Computed values

Crystal & Method & Remark & Adsorption energy (negative if bound) [eV] & Formation energy (against NH3(g), H2O(g) and H2(g)) [eV] \\
\hline
NO adsorbed on Ru(10-15) & r2SCAN+rVV10//rev-vdW-DF2 & the same calculation in rev-vdW-DF2 missed its lab check & -3.38 & 1.08 \\